Computed values

1. Ag2CdSnSSe3 (space group Cm): r2SCAN+rVV10 computed gap between filled and empty levels 0.221 eV
2. MnAl5 (space group P-62m), (10-10) surface plane, slab thickness = 4.0 Å: hybrid DFT (HSE06) (remark: doubtful) work function 4.1 eV
3. Ta2MoZn (space group P4/mmm), Ga substituting for Zn, 1 in 8: r2SCAN+D3(BJ)-ATM+SOC density of states within about 0.4 eV of the Fermi level 0.443 states/eV per atom
4. Cs2UO4 (space group I4/mmm), (100) surface plane, slab thickness = 6.5 Å: DFT-PBEsol ionization energy 3.1 eV
5. antifluorite Mg2Ge (space group Fm-3m), (111) surface plane, slab thickness = 3.7 Å: DFT (LDA) electron affinity 3.1 eV
6. beta-Al2TiO5: AK13 computed widest gap near the Fermi level 3.429 eV, computed gap between filled and empty levels 3.429 eV
7. TiNbSi4 (space group F222), (110) surface plane, slab thickness = 6.2 Å: DFT-PBEsol mean distance to the nearest neighbour 2.443 Å, distance between the film's outermost nuclei 5.561 Å, shortest distance between two atoms 2.376 Å
8. Ag2Al (space group Fmmm): DFT-PBEsol density of states within about 0.4 eV of the Fermi level 0.237 states/eV per atom
9. chalcopyrite AgAlS2: DFT (LDA) energy of formation -0.8 eV/atom
10. HfNb2Sn (space group P21/m), (100) surface plane, slab thickness = 12.7 Å: DFT-PBEsol density of states within about 0.2 eV of the Fermi level 0.958 states/eV per atom
11. SnSi11 (space group P31m), neutral O interstitial, 36-atom cell, Si-rich: optPBE-vdW (remark: doubtful: it includes the strain energy of another functional's geometry) defect formation energy -2.7 eV
12. B5PAs3Sb (space group R3m), neutral vacancy on the B sublattice (VB) (next to 1 As and 3 Sb), 40-atom simulation cell: mTASK computed gap between filled and empty levels 0.000 eV
13. Sc4C2Bi (space group R-3m), W substituting for Sc (site 2 of 2), 25% W: DFT (r2SCAN) density of states within about 0.4 eV of the Fermi level 0.554 states/eV per atom
14. Ni4ZnO5, (001) film, about 7 Å thick ({110} on the underlying cubic axes), with Mn for the outermost Ni: DFT (r2SCAN) largest spin moment on one atom 4.402 μB
15. La2Pt3AgGe4 (space group P-4m2), neutral Ge-on-Pt antisite (5-fold site), 30-atom cell: hybrid DFT (HSE06) density of states within about 0.4 eV of the Fermi level 0.328 states/eV per atom
16. NiCo4 (space group I4/mmm): DFT-PBEsol density of states within about 0.4 eV of the Fermi level 1.140 states/eV per atom, spin polarisation near the Fermi level -61.78 %, largest spin moment on one atom 1.620 μB